| Crystal | Space group | Case | Functional | Remark | Result |
|---|---|---|---|---|---|
| gallium phosphide | - | sulfur-vacancy pair (S_P–V_Ga), charge 0, spin 1, about C3v symmetry, nucleus: S with 3 Ga at 2.35 Å, part of the defect, 3.81 Å from the atom with the most spin | r2SCAN on HSE06 geometries | - | quadrupole coupling eQVzz/h of ³³S 16.6 MHz; net spin on the atom (in its Voronoi cell) 0.009 electrons |
| wurtzite GaN | P63mc | Mn on Ga's site next to a vacancy of N, charge +3, spin 2, about Cs symmetry, nucleus: Ga with 4 N at 1.92 to 1.99 Å, 3.13 Å from the atom with the most spin, mean of 2 alike | DD-PBE0 on HSE06 geometries | the isotropic part lacks core polarization | isotropic ⁶⁹Ga hyperfine coupling a 9.31 MHz; axial ⁶⁹Ga hyperfine coupling b (A∥ = a + 2b) 0.67 MHz |
| hexagonal lanthanum oxide | P-3m1 | silicon-zirconium pair (Si_La–Zr_La), charge +2, C1 but nearly Cs symmetry, local vibrational mode: the 3rd highest of 4 found about its light atoms, mainly a stretch of O-Si | DFT (r2SCAN) | its lab check passed, but had no case like this | harmonic wavenumber 818 cm-1; harmonic wavenumber (³⁰Si in place of ²⁸Si at the defect's Si) 814 cm-1; harmonic wavenumber (¹⁸O in place of ¹⁶O at an O 1.67 Å from the defect's Si) 790 cm-1 |
| cubic dysprosium oxide | - | ruthenium at an interstitial site | r2SCAN with HSE06 band edges | a lower state may be missing; a further charge may be stable | lowest stable charge -2 e |
| amorphous indium gallium zinc oxide with an atomic ratio of In:Ga:Zn = 2:3:1 | - | In atom (neighbours O at 2.11, 2.18, 2.18 and 2.20 Å; H at 1.79 Å; nearest metal Ga at 2.82 Å; 1.79 Å from the defect) at interstitial H (charge -1; as H on metal; nearest metals In at 1.8 Å, In at 2.1 Å, Ga at 2.7 Å, Ga at 2.8 Å and In at 3.2 Å) | HSE06 on r2SCAN geometries | such values missed their lab check, which had only other elements; a learned potential made the glass; the structure isn't a minimum in HSE06; usually not the lowest form at this charge; includes a lasting rearrangement of the glass | quadrupole coupling C_Q of ¹¹⁵In 199 MHz; field-gradient asymmetry η 0.03 |
| gas-phase dissociative electron attachment e⁻ + MnCp(CO)2(NH3) → Mn(CO)2(NH3)⁻ + Cp | - | - | ωB97M-V//ωB97X-D3(BJ) | not checked against measurements; the double hybrid and the other functionals disagree; a ground state's spin is unsure; spin-contaminated | thermochemical threshold energy at 0 K 3.61 eV |
| interstitial O near the interface of amorphous Al2O3 on amorphous InGaZnO4 | - | 5.0 Å into the amorphous Al2O3 from interface 2, bonded to 1 O at charge +2, bonded to 3 Al at charge -2 | TASK | one site in one model; a metastable level in HSE06; the glass itself may hold the carrier; not converged with the cell's size; its depth differs with its charge; the same calculation in HSE06 missed its lab check | transition level above valence band of amorphous InGaZnO4 (+2/+1) 0.22 eV |
| InAl3As4 | P-43m | zinc on the indium site, alloy with ordered site occupancies, growth conditions best suited to forming the defect, μ_Zn − μ_Zn(elemental) = -0.22 eV, μ_In − μ_In(elemental) = -0.56 eV | r2SCAN with HSE06 band edges | not checked against measurements | formation energy with Fermi level at valence band top (charge -1) 0.93 eV; formation energy with Fermi level in mid gap -0.14 eV |
| gaseous MgCp(OtBu)⁻ | - | doublet, anion of: (tert-butoxo)(cyclopentadienyl)magnesium | ωB97X-D3(BJ) | the ion is at best metastable | Hirshfeld charge on the Mg atom 0.13 e; Hirshfeld charge on the cyclopentadienyl ligand -0.58 e; Hirshfeld charge on the tert-butoxo ligand -0.55 e; Hirshfeld spin population on the Mg atom 0.77; Hirshfeld spin population on the cyclopentadienyl ligand 0.17; Hirshfeld spin population on the tert-butoxo ligand 0.06 |
| the aqueous oxidation of the In-P bond of In(OH)2(H2O)-PH2 (a cluster model of InP) by H2O2 | - | 1 further explicit water, etchant at 1 mol/L, multistep oxidation | PBE0-D3(BJ)/SMD//B3LYP-D4 | this method missed its lab check; the metal has fewer neighbors than in many solids, so may react far more easily than its film; the metal may hold too few waters; ωB97M-V's barriers on metals are below measured ones | Gibbs energy barrier at 25 °C (largest rise from the reactants or any minimum reached first) 109.8 kJ/mol; log10 of the Eyring rate per bond in s⁻¹ (25 °C, 1 mol/L of etchant) -6.4 |
| diamond (carbon) | - | germanium-sulfur pair (Ge_C–S_C), charge -1, spin 1/2, about Cs symmetry, nucleus: Ge with 3 C at 1.77 to 1.78 Å and 1 S at 1.98 Å, part of the defect, 2.71 Å from the atom with the most spin | PBEsol on HSE06 geometries | - | quadrupole coupling eQVzz/h of ⁷³Ge -16.5 MHz; net spin on the atom (in its Voronoi cell) 0.008 electrons |
| surface obtained by adding 9.1 H atoms per nm² to bare Cu(111) | - | recoil ejection of H from the surface, outermost surface H, 3-fold coordinated to Cu, one run after a 2.72 eV kick straight out along the normal, lateral cell area 0.66 nm², 0 K | r2SCAN molecular dynamics | - | magnetic moment within the H's atomic spheres (at 2.44 fs) 0.00 μB; magnetic moment within the H's atomic spheres (at 5.41 fs) 0.00 μB; magnetic moment within the H's atomic spheres (at 9.9 fs) 0.30 μB; magnetic moment within the H's atomic spheres (at 15.67 fs) 0.35 μB |
| cobalt at the Σ3 (111) coherent twin boundary with a [1-10] tilt axis in fcc iridium | - | occupying Ir lattice sites, 1.3 solutes per nm² | DFT-LDA | - | magnetic moment of the Co solute 1.12 μB |
| intermediate in aqueous OH⁻ etching of the Si-N bond of SiF3-NHSiH3, a silicon nitride cluster model | - | 1 further explicit water, etchant at 1 mol/L, associative path; at this point: adduct | ωB97M-V/SMD//B3LYP-D4 | - | Si-N Wiberg bond order (bond to the leaving group) 0.75; intrinsic atomic orbital charge on the central Si 1.96 e; intrinsic atomic orbital charge on the leaving N -1.20 e; Si-O Wiberg bond order (new bond) 0.67 |
| Sn(CH3)3(OH) + H2O → Sn(CH3)2(OH)2 + CH4 (gas-phase protonolysis) | - | - | transition-state theory with Eckart tunneling on ωB97M-V//ωB97X-D3(BJ) | this method missed its lab check on rates | log10 of the reaction probability per collision (100 °C, high-pressure limit) -22.4; log10 of the reaction probability per collision (200 °C, high-pressure limit) -18.8; log10 of the reaction probability per collision (300 °C, high-pressure limit) -16.4; log10 of the reaction probability per collision (400 °C, high-pressure limit) -14.6 |
| the reaction HCOOH* → COOH* + H* on Ru(10-15) precovered with 8.9 O per nm² | - | 1.35 nm² cell | harmonic transition-state theory on r2SCAN+rVV10//rev-vdW-DF2 | the same calculation in rev-vdW-DF2 missed its lab check on clean surfaces' barriers; the layer rearranges into a higher form than its reference, and a lower one may exist; the search may have missed a lower arrangement of the layer; any barrier to entering the layer is left out | log10 of the reaction probability per collision from the gas (300 °C, if the layer doesn't block it) -3.3 |
| the reaction Co(Me-amd)2(g) + 3/2 chd(g) → Co(s) + 13/2 C2H4(g) + 4 HCN(g) | - | Me-amd: N,N'-dimethylacetamidinate, chd: 1,3-cyclohexadiene | r2SCAN+rVV10//rev-vdW-DF2 | this method missed its lab check, putting depositions too far uphill | electronic reaction energy 8.41 eV; reaction free energy with each gas at 1 bar (200 °C) 1.64 eV; reaction free energy with each gas at 1 bar (300 °C) 0.39 eV; reaction free energy with each gas at 1 bar (400 °C) -0.86 eV |
| HfZrO4 | Pc | Sc on Hf's site next to Sc on Hf's site, polar orthorhombic phase, Hf and Zr in alternate (001) planes, charge -1, spin 1/2, about C1 symmetry, nucleus: Zr with 7 O at 2.04 to 2.25 Å, 2.25 Å from the atom with the most spin | hybrid DFT (HSE06) | this charge is never the stable one; the isotropic part is numerically unsure by about 3 MHz; the isotropic part lacks core polarization | isotropic ⁹¹Zr hyperfine coupling a 9.58 MHz |
| amorphous In-Ga-Zn oxide (In:Ga:Zn = 1:2:1) | - | Ga atom (bonded to 5 O at 1.83 to 2.08 Å), defect-free, quenched sample 6 | HSE06 on r2SCAN geometries | such values missed their lab check; a learned potential made the glass | quadrupole coupling C_Q of ⁷¹Ga -20.1 MHz |
| F-43m GaP with [Si_Ga] = 1.5×10²¹ cm⁻³ (6.25% of Ga sites) | - | periodic dopants in charge state q = 0, undoped lattice parameters from r2SCAN, w/o SOC | LAK on r2SCAN geometries | the same calculation in HSE06 missed its lab check | optical effective mass (undoped host with as many electrons in rigid bands) 0.431 m_e; unscreened plasma energy (undoped host with as many electrons in rigid bands) 2.22 eV |
| zinc-blende GaAs | F-43m | interstitial C, neutral, 2 unpaired electrons | hybrid DFT (HSE06) | its small supercell probably lowers the symmetry; from a small supercell, whose images affect the defect strongly; rough, as an atom is too loosely held to be harmonic | stretching force constant between C and As (the nearest As among the neighbors of C and of its starting site) 20.0 eV/Å²; stretching force constant between C and Ga (the 2 nearest Ga among the neighbors of C and of its starting site) 11.2 eV/Å² |
| 2H-WS2 (P63/mmc) with Ru on 4.17% of the W sites (7.7×10²⁰ cm⁻³) | - | bulk layered crystal, periodic array of neutral dopants, at the undoped r2SCAN+rVV10 lattice, site symmetry mm2, no spin-orbit coupling | TASK on r2SCAN+rVV10 geometries | not checked against measurements; another form is close in energy, and other methods may prefer it; the valence band edge is ill-defined | shift on doping of the lowest level into which the valence band edge splits -0.146 eV; spectral weight of the lowest level into which the valence band edge splits 73 %; shift on doping of the second-lowest level into which the valence band edge splits 0.244 eV; spectral weight of the second-lowest level into which the valence band edge splits 21 % |
| amorphous indium gallium zinc oxide with an atomic ratio of In:Ga:Zn = 3:1:2 | - | O atom (bonded to 1 In, 1 Ga and 2 Zn; 3.94 Å from the defect) at interstitial H (charge -1; as H on metal; nearest metals Ga at 1.7 Å, In at 1.9 Å, In at 2.3 Å, Zn at 3.2 Å and Ga at 3.5 Å) | DFT (r2SCAN) | such values missed their lab check; a learned potential made the glass; usually not the lowest form at this charge | quadrupole coupling C_Q of ¹⁷O -2.45 MHz; field-gradient asymmetry η 0.48 |
| thermal ALD of CuAl on Al/Cu-terminated η2-CuAl(001) (axes b < c < a) from Cu(P(CH3)3)(acac), then Al(N(CH3)2)3, then H2 | - | doses: 10 Pa for 2 s then 100 Pa for 10 s then 100 Pa for 10 s, with 5 s purges, acac: acetylacetonate | a mean-field microkinetic model on RPBE//rev-vdW-DF2 (worse than guessing on published processes) | this model missed its lab check; growth from the precursor alone may be false; the model has no sink for the precursor's carbon, so any that stays limits growth; saturation is unsure, as dense layers rebuild the surface; no growth of CuAl, with solid Al2O3 favoured; that may be false, as this functional puts deposition too far uphill; the co-reactant alone keeps depositing its own metal; a gap in growth may be false, as a full layer can jam in the model | net Al growth per cycle (300 °C) 0.00 atoms/nm²; net Cu growth per cycle (300 °C) 0.00 atoms/nm²; net Al growth per cycle (400 °C) 0.00 atoms/nm²; net Cu growth per cycle (400 °C) 0.00 atoms/nm² |
| surface reaction AlHF_ads → AlF_ads + H_ads on RuAl(110), Al/Ru termination | - | - | harmonic transition-state theory on r2SCAN+rVV10//rev-vdW-DF2 | the same calculation in rev-vdW-DF2 missed its lab check on barriers; the slab's lower magnetic state isn't used | log10 of the forward rate constant in s⁻¹ (200 °C) 12.2; log10 of the forward rate constant in s⁻¹ (300 °C) 12.4; log10 of the forward rate constant in s⁻¹ (400 °C) 12.5 |
| Cl loss from SiCl4* to give SiCl3* and Cl* on the Si-terminated (111) facet of CoSi2 already carrying 5.4 Co adatoms per nm² | - | slab area 1.12 × 10⁻¹⁴ cm² per cell | RPBE//rev-vdW-DF2 | the program warned about an electronic state; the saddle is mainly another motion than the bond's breaking; it binds differently on the clean surface | energy of the transition state less that on the clean surface, both relative to the gas -1.20 eV |
| amorphous InGaZnO4 surface with OH at an areal density of 6.9 nm⁻² | - | O atom (in C4H13HfN2O; bonded to H and Hf; accepting an H bond from O) of the adsorbed product of the step O-Hf(NMe2)3* + H2O → O-Hf(NMe2)2(OH)* + HNMe2 (earlier: Hf(NMe2)4 binds at O-H and loses NMe2 as HNMe2), adsorbed at an areal density of 0.86/nm² | r2SCAN ΔSCF on r2SCAN+rVV10 geometries | not checked against measurements; one small patch, and a learned potential made the glass; the surface is metastable, as it has a lower form; the product may have lower forms | core-level O 1s binding-energy shift (relative to O bonded to 2 H in gaseous H2O) -3.77 eV; initial-state part of the O 1s shift (relative to O bonded to 2 H in gaseous H2O) -0.58 eV; final-state (screening) part of the O 1s shift (relative to O bonded to 2 H in gaseous H2O) -3.19 eV |
| hafnium silicate | I4_1/amd | aluminum-titanium pair (Al_Si–Ti_Hf), charge +2, spin 3/2, about C1 symmetry, nucleus: Hf with 8 O at 2.05 to 2.31 Å, 4.05 Å from the atom with the most spin | r2SCAN on HSE06 geometries | hardly checked against measurements for such a metal; the isotropic part lacks core polarization | isotropic ¹⁷⁷Hf hyperfine coupling a -5.71 MHz; axial ¹⁷⁷Hf hyperfine coupling b (A∥ = a + 2b) 0.17 MHz |
| NH-precovered Rh(211) (9.4 NH per nm²) with adsorbed NH3 | - | slab area 1.07 × 10⁻¹⁴ cm² per cell | rev-vdW-DF2 | this method missed its lab check on clean surfaces; it binds differently on the clean surface | change in adsorption energy from the clean surface (positive if weaker) 0.68 eV |
| dititanium nitride | P4_2/mnm | interstitial argon diffusion, least favorable direction for diffusion, contained in the (001) plane | PBEsol + harmonic transition-state theory on rescaled r2SCAN geometries and vibrations | not checked against measurements; one saddle of the network is mostly a move of host atoms, with an assumed prefactor; in at least one functional the barrier is too small to resolve; rough, as the barrier is comparable to kT | log10 of the diffusivity in m²/s (100 °C) -42.5; log10 of the diffusivity in m²/s (400 °C) -26.5; log10 of the diffusivity in m²/s (800 °C) -19.1; activation energy of diffusion (Arrhenius slope at 400 °C) 2.66 eV; log10 of the diffusion prefactor D0 in m²/s (400 °C) -6.6 |
| HfO2 | Pca21 | W on Hf's site, charge -1, spin 3/2, about C1 symmetry, nucleus: W with 6 O at 2.07 to 2.23 Å, part of the defect and with the most spin | hybrid DFT (HSE06) | transition-metal guests' couplings missed their lab check; the electron may be partly the host's own; the orbital term is left out, and may be large; the isotropic part lacks core polarization; in a test radical the isotropic part was over 25% off the all-electron value | axial ¹⁸³W hyperfine coupling b (A∥ = a + 2b) -2.94 MHz |
| Ge4SeS3 | P-1 | vanadium on the germanium site, ordered-alloy cell, site 2i, S coordination number 3, mean interatomic distance to these S atoms 2.44 Å | DD-RSH-CAM | this method missed its lab check | only stable charge 0.00 e |